Calculated properties

Ba₂GdCu₃O₆ [#123], gap: own, wavelength: 428, period: 117, width: 35, height: 176 by r²SCAN+U, with independent particles -> n_film(428 nm) 2.29, extinction coefficient k of the film at 428 nm 0.33